orthorhombic K4Cu2AsSb (space group Amm2), -2% strain applied along the [100] axis / revTPSS / orientationally averaged effective hole mass (harmonic average) 1.536 m_e
rhombohedral HgMg4Se2Te3 (space group R3m), uniaxially strained by +1.6% along [11-20], zero transverse strain / AM05 / orientationally averaged effective hole mass (harmonic average) 0.282 m_e
orthorhombic Cd4SSe3 (space group Pmm2), with the lattice vectors of Hg4SSe3 / LDA (remark: doubtful: the gap is so narrow that the bands may be inverted) / orientationally averaged effective hole mass (harmonic average) 0.110 m_e
4H-zinc monosulfide / r2SCAN / orientationally averaged effective hole mass (harmonic average) 0.441 m_e [measured: ZnS (phase not stated): hole mass 0.59 m_e]
CaB4O7 (space group Cmcm), +2.4% biaxial strain in the (001) plane / r2SCAN / orientationally averaged effective hole mass (harmonic average) 2.747 m_e / strain energy per atom 11.44 meV/atom / mean in-plane stress σ∥ (positive = tensile) 9.066 GPa
monoclinic Cu4ScInAl2S4Se4 (space group C2) / r2SCAN / orientationally averaged effective hole mass (harmonic average) 0.917 m_e
orthorhombic lead metatantalate (space group Pmma) / mBEEF / orientationally averaged effective hole mass (harmonic average) 1.475 m_e
Pb2Zn2Se3Te (space group P3m1) / BEEF-vdW / orientationally averaged effective hole mass (harmonic average) 0.525 m_e
orthorhombic BaCu2TiS4 (space group I222), pressure: 3 GPa / SCAN / orientationally averaged effective hole mass (harmonic average) 0.428 m_e
rhombohedral SnBi2ZrO6 (space group R3) / PBEsol / orientationally averaged effective hole mass (harmonic average) 0.707 m_e
rosiaite-type lead metaantimonate, under biaxial strain of -4.5% in the (0001) plane / LAK / orientationally averaged effective hole mass (harmonic average) 0.640 m_e / strain energy per atom 59.13 meV/atom / mean in-plane stress σ∥ (positive = tensile) -14.00 GPa
triclinic C6H12N2PdS4 (space group P-1), pressure: 4.5 GPa / r²SCAN+D3(BJ) / orientationally averaged effective hole mass (harmonic average) 1.993 m_e
cubic BeHg3S4 (space group P-43m), pressure: 2 GPa / LDA / orientationally averaged effective hole mass (harmonic average) 0.807 m_e
monoclinic Cs4Rb4ZnHgBi4 (space group C2/m) / PBEsol (remark: doubtful) / orientationally averaged effective hole mass (harmonic average) 1.084 m_e
tetragonal KAu2P (space group I-42d), under biaxial strain of -0.75% in the (001) plane / TPSS / orientationally averaged effective hole mass (harmonic average) 0.208 m_e
MgAg2ZrSe4 (space group I-4), on the lattice of MgAg2TiSe4 / PBEsol / orientationally averaged effective hole mass (harmonic average) 0.943 m_e
SrPbPCl (space group Pmm2) / LDA (remark: doubtful) / orientationally averaged effective hole mass (harmonic average) 1.277 m_e
NaBaTiBiO6 (space group F-43m), -1% biaxial strain in the (001) plane / HSE06 (remark: doubtful) / orientationally averaged effective hole mass (harmonic average) 1.252 m_e
tetragonal KCuH3 (space group I4/mmm) / vdW-DF2 / orientationally averaged effective hole mass (harmonic average) 0.447 m_e / Hill shear modulus 14.34 GPa / Hill Young's modulus EH 34.65 GPa / elastic stiffness constant C11 37.48 GPa / elastic stiffness constant C12 6.55 GPa
monoclinic InB2NAsP (space group Pm) / r2SCAN / orientationally averaged effective hole mass (harmonic average) 0.288 m_e / median of the energy distribution of optical transitions 5.481 eV
tetragonal Mg2Ti2Ir2InAl (space group P-4m2), under biaxial strain of +1% in the (001) plane / LAK / orientationally averaged effective hole mass (harmonic average) 0.653 m_e / median of the energy distribution of optical transitions 2.842 eV
monoclinic C6Cl2N2S4 (space group P21/c) / GAM (remark: doubtful) / orientationally averaged effective hole mass (harmonic average) 3.780 m_e
tetragonal gallium orthovanadate (space group I41/a) / r2SCAN / orientationally averaged effective hole mass (harmonic average) 2.542 m_e
orthorhombic InGaSSe (space group Pmn21), under biaxial strain of +1% in the (001) plane / LDA (remark: doubtful: it relaxed to a cell whose proportions differ from the given one's by over 8%) / orientationally averaged effective hole mass (harmonic average) 0.436 m_e / strain energy per atom 0.987 meV/atom / mean in-plane stress σ∥ (positive = tensile) 0.704 GPa